Calculated properties

gaseous Fe(acac)3⁺ (triplet, cation of: tris(acetylacetonato)iron) was studied in PBE0-D3(BJ)//ωB97X-D3(BJ) (remark: the quintet is spin-contaminated, so the true gap may differ much; a ground state's spin is unsure), where its ΔE_elec (quintet − triplet) equals 0.02 eV.